Task: estimate the PBEsol + Boltzmann transport result for B2LuRh3 (P6/mmm) (remark: the same calculation in r2SCAN missed its lab check; the mean free path is too short for Boltzmann transport to be reliable).
Answer: ρ_a(373 K), phonon-limited 104 μΩ-cm, electron-phonon resistivity at 373 K along [001] 17.4 μΩ-cm and phonon-limited electrical resistivity at 373 K, averaged over directions 39.1 μΩ-cm

Q: What does DD-PBE0 on HSE06 geometries give for interstitial N in wurtzite AlN (P63mc) (charge +1, spin 1, about Cs symmetry, nucleus: Al with 4 N at 1.87 to 1.90 Å, 4.46 Å from the atom with the most spin, mean of 2 alike) (remark: the isotropic part lacks core polarization)?
A: The ²⁷Al Fermi contact coupling A_iso is 3.01 MHz and the axial hyperfine coupling constant b of ²⁷Al with A∥ = a + 2b is 0.51 MHz.

Task: estimate the HSE06 result for a vacancy on the Si sublattice complexed with a vacancy on the O sublattice in zirconium silicate (ZrSiO4) (I4_1/amd) (ground-state configuration in each charge state) (remark: the supercell may bias an open shell's anisotropy; not checked against measurements).
Answer: formation energy shift per percent of tensile biaxial (001) strain, q = -3, at E_F = E_V -99 meV/%, rate of change of the formation energy with uniaxial-stress tensile strain along [100], q = -3, Fermi energy at the valence band edge, lowest value over orientations -54 meV/% and max ∂E_form/∂ε for [100] uniaxial stress, tension positive, maximum taken over orientations, charge state q = -3, ε_F = VBM -40 meV/%

Q: What does LAK with a full core hole on r2SCAN geometries give for an O atom (neighbours Zn at 2.10 Å (which has 6 O), In at 2.11 Å (6 O), In at 2.20 Å (5 O), In at 2.28 Å (6 O)) in amorphous 2:1:2 indium-gallium-zinc oxide (melt-quench model no. 4, without defects, 1 eV smearing, energy calibration from the experimental ZnO peak position) (remark: such values missed their lab check; a learned potential made the glass)?
A: The O K-edge absorption onset at a cross section of 0.25 Mb is 531.18 eV, the E_centroid (O K-edge XAS, 528–548 eV) is 538.19 eV, the X-ray absorption peak energy E_p (O K edge, 1st of 5 peaks) is 532.5 eV, the energy position of oxygen K-edge XANES peak 2 of 5 is 535.1 eV, the hν at O K-edge XAS peak 3 of 5 is 537.3 eV and the location of the 4th of 5 maxima in the O K-edge absorption cross-section is 539.3 eV.

Task: estimate the HSE06 result for wurtzite Al0.75Sc0.25N co-doped with Zn (8.33% of cation sites) and Hf (8.33% of cation sites) (zero external stress, random alloy modelled by one Al28Sc12Hf4Zn4N48 SQS) (remark: the same calculation in r2SCAN+rVV10 missed its lab check).
Answer: electromechanical coupling factor kt² 21.3 %

Task: estimate the ωB97X-D3(BJ) result for gaseous BH2(OH2)⁻ (singlet, in loosely held pieces, anion of: aquadihydridoboron).
Answer: shortest d(B–H) 1.260 Å and distance between the boron and oxygen atoms 1.290 Å

Task: estimate the LDA result for anatase TiO2 with 2 Ga for Ti and 1 O vacancy in 8 formula units (lowest arrangement found, stress-free, space group C2/m, the ideal anatase cell's axes a ≤ b, single domain at 0 K and fixed strain) (remark: the same calculation in r2SCAN+rVV10 missed its lab check; the anatase cell is probably only metastable).
Answer: average total (electronic + ionic) dielectric constant 20.9, static dielectric constant ε_0 in the a direction 20.6, static permittivity ε_b 24.7 and static permittivity parallel to the c axis 17.5

Q: What does HSE06 on r2SCAN+rVV10 geometries give for ZrO2 + 12.5 at.% Yb (cation basis), orthorhombic Pbca, antipolar, with 3.12% of O sites empty to balance the dopant charge (zero external stress, random alloy modelled by one Zr28Yb4O62 SQS) (remark: not checked against measurements; 4f levels left out)?
A: The highest occupied level relative to that of the polar Pca2_1 phase, aligned at the anions is -0.10 eV and the CBO with respect to the polar Pca21 phase, aligned at the anions is 0.03 eV.

Task: estimate the HSE06 on r2SCAN+rVV10 geometries result for a substrate-free HfO2 film 3 cation layers thick, cut parallel to the (011) plane of the monoclinic P21/c crystal (zero adsorbate coverage) (remark: not checked against measurements; the k-mesh can miss a band edge).
Answer: ionization energy of the surface with the higher vacuum level 7.91 eV, ionization energy (IE) on the side with the lower vacuum energy 7.21 eV, higher-vacuum-level-side electron affinity 2.99 eV, electron affinity relative to the lower of the film's two vacuum levels 2.29 eV and theoretical band gap (counting any surface states) 4.9 eV

Task: estimate the LAK on r2SCAN geometries result for an O atom (bonded to 2 In and 2 Zn; 2.65 Å from the defect) at an O vacancy (charge 0; the missing O was bonded to 1 In, 2 Ga and 1 Zn; nearest metals Ga at 1.5 Å, In at 1.9 Å, Zn at 2.0 Å, Ga at 2.4 Å and In at 3.2 Å) in amorphous In-Ga-Zn oxide (In:Ga:Zn = 2:1:3) (remark: such values missed their lab check; a learned potential made the glass).
Answer: ¹⁷O quadrupolar coupling constant C_Q 3.12 MHz

Task: estimate the HSE06 result for Zr on Ga's site next to a vacancy of Ga in zinc-blende GaAs (F-43m) (in the lowest form on its migration path) (remark: a rival form or path lies close; the same calculation in r2SCAN missed its lab check).
Answer: relaxation volume in charge state -2 with the Fermi level at the valence band maximum -9.9 Å³ and V_rel (q = -2, E_F = CBM) -47.4 Å³

Task: estimate the B2GP-PLYP-D3(BJ)//ωB97X-D3(BJ) result for the S–O bond in gas-phase SO (remark: not checked against measurements).
Answer: bond dissociation energy at 0 K 5.28 eV